Calculated properties

According to HSE06 hybrid DFT, substitutional O (OGe) in diamond-cubic germanium in Fd-3m (q = -2, O displaced from the lattice site on relaxation, similar to a vacancy–interstitial complex) (remark: rough, as its electronic state depends on the k-points; rough, as it relaxed to another structure than r2SCAN's; that move may be an artifact of one k-point) has a distance from O to Ge (the 2 nearest Ge among the neighbors of O and of its starting site) of 1.84 Å, a distance from O to Ge (the 3rd nearest Ge among the neighbors of O and of its starting site) of 2.88 Å, a distance from O to Ge (the 4th to 5th nearest Ge among the neighbors of O and of its starting site) of 3.10 Å and a distance from O to Ge (the 6th nearest Ge among the neighbors of O and of its starting site) of 3.16 Å.